DFT results

Q: What does DFT (r2SCAN) give for SrRu2O6 in P-31m, no. 162?
A: The magnetovolume expansion is 1.19 % and the magnetic deformation proxy is 1.01 %.

Q: What does DFT (r2SCAN) give for B2 FeRh in Pm-3m?
A: The magnetovolume expansion is 10.00 % and the magnetic deformation proxy is 1.89 %.

Q: What does DFT (PBE) give for Ti7Fe9Si2 in R-3m, no. 166?
A: The magnetovolume expansion is 2.47 % and the magnetic deformation proxy is 1.24 %.